First-principles data

compound	space group	case	functional	remark	result
zinc-blende SiC	-	sodium atom occupying a carbon lattice site, defect charge +3, Na in a relaxed off-site position, scattering by free carriers excluded, 1e20 defects per cm³	HSE06 (partly with r²SCAN force constants) + T-matrix and Boltzmann transport	the same calculation in r2SCAN missed its lab check on dopants that give free carriers; the defect's scattering is probably a little low; from a small supercell, whose images affect the defect strongly; rough, as an atom is too loosely held to be harmonic	mean phonon-defect scattering rate (2 THz) 420 ns⁻¹; mean phonon-defect scattering rate (3 THz) 22 ns⁻¹; mean phonon-defect scattering rate (4 THz) 18 ns⁻¹; mean phonon-defect scattering rate (6 THz) 44 ns⁻¹; mean phonon-defect scattering rate (8 THz) 170 ns⁻¹; mean phonon-defect scattering rate (12 THz) 160 ns⁻¹
wurtzite AlN	P63mc	Se on N's site, charge +1, no free-carrier scattering, 1e20 defects/cm³	HSE06 (partly with r²SCAN force constants) + T-matrix and Boltzmann transport	the same calculation in r2SCAN missed its lab check on dopants that give free carriers; the defect's scattering is probably a little low	mean phonon-defect scattering rate (2 THz) 1.4 ns⁻¹; mean phonon-defect scattering rate (3 THz) 22 ns⁻¹; mean phonon-defect scattering rate (4 THz) 330 ns⁻¹; mean phonon-defect scattering rate (6 THz) 98 ns⁻¹; mean phonon-defect scattering rate (8 THz) 120 ns⁻¹; mean phonon-defect scattering rate (12 THz) 140 ns⁻¹
ZnInGaO4 (zinc indium gallium oxide)	R3m	lanthanum atom occupying a zinc lattice site, ordered model, q = +1, n_def = 1×10²⁰ cm⁻³, without phonon-carrier scattering	HSE06 (partly with r²SCAN force constants) + T-matrix and Boltzmann transport	the same calculation in r2SCAN missed its lab check on dopants that give free carriers; the defect's scattering is probably a little low; the real, disordered material conducts heat much less well	mean phonon-defect scattering rate (0.5 THz) 0.20 ns⁻¹; mean phonon-defect scattering rate (1 THz) 4.6 ns⁻¹; mean phonon-defect scattering rate (1.5 THz) 120 ns⁻¹; mean phonon-defect scattering rate (2 THz) 190 ns⁻¹; mean phonon-defect scattering rate (3 THz) 74 ns⁻¹; mean phonon-defect scattering rate (4 THz) 66 ns⁻¹
wurtzite ZnO	P63mc	phosphorus atom occupying a zinc lattice site, charge +3, defect conc. 1E20 cm-3, w/o free-carrier scattering	HSE06 (partly with r²SCAN force constants) + T-matrix and Boltzmann transport	the same calculation in r2SCAN missed its lab check on dopants that give free carriers; the defect's scattering is probably a little low	mean phonon-defect scattering rate (1.5 THz) 16 ns⁻¹; mean phonon-defect scattering rate (2 THz) 190 ns⁻¹; mean phonon-defect scattering rate (3 THz) 130 ns⁻¹; mean phonon-defect scattering rate (4 THz) 140 ns⁻¹
alpha-Ga2O3	R-3c	Mg on Ga's site, charge -1, no free-carrier scattering, 1e20 defects/cm³	r²SCAN + T-matrix and Boltzmann transport	this method missed its lab check on dopants that give free carriers; the defect's scattering is probably a little low	mean phonon-defect scattering rate (1.5 THz) 0.11 ns⁻¹; mean phonon-defect scattering rate (2 THz) 0.33 ns⁻¹; mean phonon-defect scattering rate (3 THz) 2.2 ns⁻¹; mean phonon-defect scattering rate (4 THz) 16 ns⁻¹; mean phonon-defect scattering rate (6 THz) 57 ns⁻¹; mean phonon-defect scattering rate (8 THz) 66 ns⁻¹
diamond cubic Si	-	oxygen at a substitutional site, neutral, off-site O, vacancy–interstitial-like, defect concentration 1×10²⁰ cm⁻³	PBEsol (partly with r²SCAN force constants) + T-matrix and Boltzmann transport	the same calculation in r2SCAN missed its lab check; from a small supercell, whose images affect the defect strongly	mean phonon-defect scattering rate (1 THz) 1.6 ns⁻¹; mean phonon-defect scattering rate (1.5 THz) 35 ns⁻¹; mean phonon-defect scattering rate (2 THz) 210 ns⁻¹; mean phonon-defect scattering rate (3 THz) 100 ns⁻¹; mean phonon-defect scattering rate (4 THz) 120 ns⁻¹; mean phonon-defect scattering rate (6 THz) 130 ns⁻¹
cubic InP	F-43m	iodine atom occupying a phosphorus lattice site, charge +2, defect conc. 1E20 cm-3, w/o free-carrier scattering	r²SCAN + T-matrix and Boltzmann transport	this method missed its lab check on dopants that give free carriers; the defect's scattering is probably a little low	mean phonon-defect scattering rate (0.5 THz) 0.12 ns⁻¹; mean phonon-defect scattering rate (1 THz) 5.2 ns⁻¹; mean phonon-defect scattering rate (1.5 THz) 110 ns⁻¹; mean phonon-defect scattering rate (2 THz) 65 ns⁻¹; mean phonon-defect scattering rate (3 THz) 80 ns⁻¹
zinc-blende GaAs	-	tellurium atom occupying an arsenic lattice site, charge +1, defect conc. 1E20 cm-3, w/o free-carrier scattering	r²SCAN + T-matrix and Boltzmann transport	this method missed its lab check on dopants that give free carriers; the defect's scattering is probably a little low	mean phonon-defect scattering rate (0.5 THz) 0.0099 ns⁻¹; mean phonon-defect scattering rate (1 THz) 0.23 ns⁻¹; mean phonon-defect scattering rate (1.5 THz) 3.1 ns⁻¹; mean phonon-defect scattering rate (2 THz) 29 ns⁻¹; mean phonon-defect scattering rate (3 THz) 15 ns⁻¹; mean phonon-defect scattering rate (4 THz) 9.5 ns⁻¹